r2SCAN meta-GGA predicts that a gold dopant on an aluminum site in α-alumina (net magnetization 1 μB (q = +1), 2 μB (q = 0)) (remark: such values missed their lab check) has a relaxation energy (charge +1, from the geometry of charge 0) of 1.14 eV, a Huang Rhys factor (charge +1, from the geometry of charge 0) of 19, an effective phonon energy (charge +1, along the +1/0 configuration coordinate) of 47 meV, a relaxation energy (charge 0, from the geometry of charge +1) of 1.35 eV, a Huang Rhys factor (charge 0, from the geometry of charge +1) of 24 and an effective phonon energy (charge 0, along the +1/0 configuration coordinate) of 47 meV.
DD-r2SCAN predicts that Si on Hf's site next to interstitial H in monoclinic HfO2 [P21/c] (net spin 0 μB at charge +1 and 1 μB at charge 0) (remark: one charge is never the lowest (negative U); such values missed their lab check) has a relaxation energy (charge +1, from the geometry of charge 0) of 3.10 eV.
HISS predicts that an aluminum dopant on a silicon site adjacent to an aluminum dopant on a silicon site in 4H-silicon carbide (at two h-type Si lattice sites, spin moment 1 μB in the -1 charge state and 0 μB in the -2 charge state) (remark: the pair isn't bound at some charges; such values missed their lab check) has a relaxation energy (charge -1, from the geometry of charge -2) of 0.40 eV, a Huang Rhys factor (charge -1, from the geometry of charge -2) of 6.0, an effective phonon energy (charge -1, along the -1/-2 configuration coordinate) of 59 meV, a relaxation energy (charge -2, from the geometry of charge -1) of 0.51 eV, a Huang Rhys factor (charge -2, from the geometry of charge -1) of 7.0 and an effective phonon energy (charge -2, along the -1/-2 configuration coordinate) of 67 meV.
DD-r2SCAN predicts that a titanium dopant on a silicon site adjacent to a nitrogen monovacancy in beta-silicon nitride (3-coordinate N site, mean N–Si bond length 1.74 Å, spin-only moments 1 μB (charge -2) and 2 μB (charge -3)) (remark: the spin is unsure; such values missed their lab check) has a relaxation energy (charge -2, from the geometry of charge -3) of 0.70 eV, a Huang Rhys factor (charge -2, from the geometry of charge -3) of 11, an effective phonon energy (charge -2, along the -2/-3 configuration coordinate) of 54 meV, a relaxation energy (charge -3, from the geometry of charge -2) of 0.66 eV, a Huang Rhys factor (charge -3, from the geometry of charge -2) of 10 and an effective phonon energy (charge -3, along the -2/-3 configuration coordinate) of 52 meV.